Calculated properties

compound & case & method & remark & oxygen-17 quadrupolar coupling C_Q [MHz] & ηQ \\
\hline
amorphous InGaZnO4 of low density (5.24 g/cm³) & O atom (bonded to 2 Ga and 1 Zn; 3.06 Å from the defect) at interstitial H (charge -1; as a hydroxyl; nearest metals Zn at 2.4 Å, In at 2.7 Å, Zn at 2.8 Å, In at 2.9 Å and In at 2.9 Å) & DFT (r2SCAN) & such values missed their lab check; a learned potential made the glass; it may ionize in a larger cell; metals trap two of the electrons, and in HSE06 such forms are almost never as stable as charge +1; the sign means little, as η is near 1 & 5.65 & 0.90 \\